First-principles data

According to the RPA on a reaction (on r²SCAN's orbitals), defect chalcopyrite CdGa2Se4 (reaction: uptake_O2) has a −ΔE_RPA for O2 uptake of 4.58 eV per molecule.